First-principles data

[r²SCAN+rVV10] ZrZnBi2 (space group C2/m, #12): mean atomic volume = 23.9 Å³/atom
[HSE06] SrVO3 (space group P4mm, #99): theoretical energy band gap = 1.84 eV
[the RPA on formation and cohesion (on r²SCAN's orbitals)] TiWN2 (space group P4/mmm) (remark: from hcp Ti): compound formation energy from RPA total energies = -0.80 eV/atom
[r²SCAN+rVV10] Ge3As2Se3 (space group R-3m, #166), no spin: E_form = -0.17 eV/atom
[r2SCAN] CuBe4N3 (space group R-3m, #166): mass density = 3.82 g/cc, energy relative to competing phases = 101 meV/atom, crystal binding energy relative to isolated atoms = 5.10 eV/atom
[r2SCAN] ScNb2Pd (space group P4/nmm): mass density = 7.78 g/cc, energy relative to competing phases = 19 meV/atom, crystal binding energy relative to isolated atoms = 5.68 eV/atom, electronic density of states at the Fermi level N(EF) = 0.97 per eV per atom
[r2SCAN] Sr2ZrReO6 (space group I4/m, #87): net magnetic moment μ = 0.00 μB per atom
[r2SCAN] Th2AsS (space group R-3m): mean atomic volume = 25.3 Å³/atom
[r2SCAN] Mn4AlSi3 (space group Cmcm, #63): net magnetic moment μ = 0.00 μB per atom
[r²SCAN+rVV10] Sc4As2S3 (space group Cm, #8): mean atomic volume = 21.1 Å³/atom
[r2SCAN] rock-salt radium oxide: E_form = -2.53 eV/atom
[r2SCAN] Mn2NiPdCu4 (space group P4/mmm, #123): max. atomic moment = 3.90 Bohr magnetons, magnetic polarization J = 0.00 T, magnitude of the spin polarization at the Fermi level = 0.00 %, energetic preference for ferromagnetism over the lowest-lying alternative ordering = -73 meV per magnetic atom